Computed values

Ba2Mg2P3(10-1) surface in C2/m, outermost layer Mg, subsurface BaP, from the bulk band edges by r²SCAN+rVV10 → ionization energy 2.98 eV
BaZn(CN2)2(100) surface in Pbca, outermost layer Zn, subsurface N, from the bulk band edges by HSE06 → ionization energy 5.67 eV
Ga(SO4)F(11-1) surface in C2/c, outermost layer O, subsurface S, O and 2 O, from the bulk band edges by HSE06 → ionization energy 11.51 eV
H-type lanthanum disilicate(001) surface in P-1, outermost layer O, subsurface LaO3, from the bulk band edges by r2SCAN → ionization energy 6.63 eV
Ag2GaAlO4 in P-3m1, (11-20) surface, ending in Ag2GaAlO4 over Ag2GaAlO4, from the bulk band edges by HSE06 → ionization energy 6.02 eV
Ca3Cr3(PO4)4(100) surface in P-1, outermost layer Ca, subsurface O, from the bulk band edges by r²SCAN+U → ionization energy 4.33 eV
Zr3Pd4Bi2Sb2(001) surface in I-42m, outermost layer a half-occupied layer of ZrBi2, subsurface 2 Pd, from the bulk band edges by r2SCAN → ionization energy 4.27 eV
CaSi2B2O8(100) surface in P-1, outermost layer O, subsurface SiO, from the bulk band edges by HSE06 → ionization energy 8.95 eV
Rb2C6O4Br2·2H2O(101) surface in P21/c, outermost layer Br, subsurface a half-occupied layer of H and O, from the bulk band edges by r²SCAN+rVV10 → ionization energy 5.08 eV
PKU-5 (Al4B6O15), (11-20) surface, ending in O over B, from the bulk band edges by r2SCAN → ionization energy 8.46 eV
gamma-copper(I) chloride(110) surface, outermost layer a half-occupied layer of CuCl, subsurface CuCl, from the bulk band edges by HSE06 → ionization energy 6.21 eV
MgCd2S3(110) surface in Cmc21, outermost layer MgCdS2, subsurface Cd2S2, from the bulk band edges by r2SCAN → ionization energy 6.49 eV